Computed values

When C18H16CdN14O2 in P-1 is calculated with r2SCAN+rVV10, the energy separation ΔE to the next valence band is 0.20 eV. When K2Ca2(CO3)3 in R3 is calculated with DFT (r2SCAN), the energy separation ΔE to the next valence band is 0.01 eV. When KZnPS4 in P21/m is calculated with r2SCAN+rVV10, the energy separation ΔE to the next valence band is 0.30 eV. When Cl1 O1 Rb3 in Pnma is calculated with r2SCAN+rVV10, the energy separation ΔE to the next valence band is 0.00 eV. We ran DFT (r2SCAN) on RbAu(N3)4 in C2/c and found that its energy separation ΔE to the next valence band is 0.00 eV. We ran r2SCAN+rVV10 on La2 O5 Te2 Zr2 in I4/mmm and found that its energy separation ΔE to the next valence band is 0.00 eV. When C21H21NO in P1 is calculated with r2SCAN+rVV10, the energy separation ΔE to the next valence band is 0.39 eV. When La5InS8 in I-4 is calculated with DFT (r2SCAN), the energy separation ΔE to the next valence band is 1.46 eV. We ran r2SCAN+rVV10 on Bi1 La1 S3 in P2₁/m and found that its energy separation ΔE to the next valence band is 0.02 eV. When Br4 Sb1 Tl1 in C2/c is calculated with r2SCAN+rVV10, the energy separation ΔE to the next valence band is 0.00 eV. We ran r2SCAN+rVV10 on LiTlZnBr4 in P21/m and found that its energy separation ΔE to the next valence band is 0.00 eV. We ran r2SCAN+rVV10 on Ag1 S1 Sr1 Te2 Y1 in Cmcm and found that its energy separation ΔE to the next valence band is 0.01 eV. When B1 Ga1 H6 in C2/c is calculated with r2SCAN+rVV10, the energy separation ΔE to the next valence band is 0.00 eV. We ran r2SCAN+rVV10 on Np1 Rb5 S6 in C2/m and found that its energy separation ΔE to the next valence band is 0.01 eV. When Br6 Cd1 Ge1 Tl2 in R3 is calculated with r2SCAN+rVV10, the energy separation ΔE to the next valence band is 0.81 eV. When K2CaAs2O7 in P21/c is calculated with DFT (r2SCAN), the energy separation ΔE to the next valence band is 0.00 eV. We ran r2SCAN+rVV10 on KErTe4 in P4/nbm and found that its energy separation ΔE to the next valence band is 0.76 eV. We ran r2SCAN+rVV10 on C₈H₈N₄O₂ in P1̄ and found that its energy separation ΔE to the next valence band is 0.30 eV. We ran DFT (r2SCAN) on Al12 Ba6 Bi2 O27 in R3 and found that its energy separation ΔE to the next valence band is 0.29 eV. When Ga2 Se4 Sr1 in Cccm is calculated with r2SCAN+rVV10, the energy separation ΔE to the next valence band is 0.00 eV. We ran DFT (r2SCAN) on RhPTe in Pca21 and found that its energy separation ΔE to the next valence band is 0.20 eV. We ran r2SCAN+rVV10 on Cl8 Pb2 Sn1 Sr1 in Pmmm and found that its energy separation ΔE to the next valence band is 0.37 eV. We ran DFT (r2SCAN) on Ga3Al2P3S3 in Pmm2 and found that its energy separation ΔE to the next valence band is 0.04 eV. When Mg(ClO4)2·2H2O in C2/m is calculated with r2SCAN+rVV10, the energy separation ΔE to the next valence band is 0.00 eV. We ran DFT (r2SCAN) on wittichenite-type Cu₃SbS₃ and found that its energy separation ΔE to the next valence band is 0.00 eV. When C15H12N4O2 in P-1 is calculated with r2SCAN+rVV10, the energy separation ΔE to the next valence band is 0.03 eV. We ran r2SCAN+rVV10 on As2 Cd1 in P2₁/c and found that its energy separation ΔE to the next valence band is 0.00 eV. We ran DFT (r2SCAN) on Ag1 Rh1 S2 in R3m and found that its energy separation ΔE to the next valence band is 0.25 eV. We ran r2SCAN+rVV10 on Bi1 Cs3 Se3 in P2₁3 and found that its energy separation ΔE to the next valence band is 0.00 eV. We ran DFT (r2SCAN) on Bi4 Mg1 O8 in P1̄ and found that its energy separation ΔE to the next valence band is 0.27 eV. When Ca2SiO4 in C2/c is calculated with DFT (r2SCAN), the energy separation ΔE to the next valence band is 0.14 eV. We ran DFT (r2SCAN) on At1 F2 Na1 O2 in Cmcm and found that its energy separation ΔE to the next valence band is 0.00 eV.